First-principles data

We ran r2SCAN on HSE06 geometries on a pair made of S on a lattice site and C on a lattice site in diamond cubic elemental silicon (space group Fd-3m, No. 227) (charge +1, spin 1/2, about C3v symmetry, nucleus: Si with 4 Si at 2.34 to 2.41 Å, 3.75 Å from the atom with the most spin, mean of 6 alike) (remark: sensitive to the k-mesh; the isotropic part lacks core polarization) and found that its A<sub>iso</sub>(²⁹Si) is -11.1 MHz and its anisotropic ²⁹Si hyperfine constant b (A∥ = a + 2b) is -1.57 MHz.
When InGaZnO<sub>4</sub> (amorphous, initially bare) after HF adsorption to a surface coverage of 12.0 per square nanometer (1.16 nm² cell) is calculated with r2SCAN+rVV10 (remark: a rebuilt layer, which a real surface needn't reach; from a provisional projection; one patch of a glass that a learned potential made), the average ICOHP per intact O–Zn backbond prior to modification, for raised surface O coordinated to 2 added H is -2.26 eV and the mean ICOHP of unbroken O–Zn backbonds after surface modification (lifted surface O bound to 2 added H) is -1.95 eV.
We ran r2SCAN ΔSCF on r2SCAN+rVV10 geometries on a surface O atom (bonded to Si, and to Hf of the adsorbate; 0.4 Å below the adsorbate-free surface's top heavy atom) beside the adsorbed product of the step Hf-O-H* + SiMe3(NMe2) → Hf-O-SiMe3* + HNMe2 (earlier: HfCl4 binds at O-H and loses Cl as HCl, then H2O replaces the grafted group's Cl with OH, releasing HCl (three times)) on (101) surface of α-cristobalite SiO<sub>2</sub> with a single-silanol density of 4.9 nm⁻² (coverage 0.61 per nm²) (remark: its lab check passed, but had no case like this; the product may have lower forms) and found that its O 1s core-electron binding energy (CEBE) from the adsorbate-free substrate's vacuum level on a scale anchored to one measured line is 537.11 eV, its O 1s binding energy shift relative to the substrate peak is -0.86 eV, its O 1s CLS in the initial-state approximation, relative to the substrate peak is -0.30 eV and its relaxation contribution to the O 1s chemical shift with respect to the substrate peak is -0.56 eV.
When the etch step *Hf + *NH2 + HF(g) + H2O(g) → *Hf-F + H2O(g) + NH3(g) (HF turning NH2 into NH3, with H2O as the proton's relay) on aminated monoclinic HfO2(001), with 3.8 bridging NH2 and 3.8 bridging OH per nm² (1.06 nm² cell) is calculated with r2SCAN+rVV10 (remark: not checked against measurements; the surface is metastable, as it has a lower form), the ΔE<sub>co</sub>-ads of the two molecules prior to reaction (negative means binding) is -1.26 eV, the reaction energy from the separated reactants to the separated products is -0.30 eV, the energy of the separated products relative to the separated reactants, at the most favourable site found is -1.10 eV and the energy of reaction from the isolated reactants to the adsorbed products, without desorption is -2.17 eV.
When the reaction Ru(C2H5)Cp(CO)2* → RuCp(CO)2* + C2H5* on Ru(0001) precovered with 5.0 O per nm² (1.59 nm² cell) is calculated with harmonic transition-state theory on RPBE//rev-vdW-DF2 (remark: may be too fast, as any rise to the separated fragments isn't counted; the reactant is unbound in this method, so this means little), the log10(k<sub>f</sub>/s⁻¹) at 200 °C is 3.5, the log10(k<sub>f</sub>/s⁻¹) at 300 °C is 5.1 and the log10(k<sub>f</sub>/s⁻¹) at 400 °C is 6.3.